* interstitial H near SiO₂ on the (0001)/(000-1) faces of 4H-SiC, model 3, 1.7 Å into the 4H-SiC from interface 1, the Si face, (0001), of 4H-SiC against SiO2, bonded to 1 C at charge +1, bonded to 3 Si at charge -1: DFT-HSE06 (remark: one site in one model; shallow levels aren't counted) stable charge state at the VBM of 4H-SiC 1 e, stable charge state for EF at the 4H-SiC conduction band minimum -1 e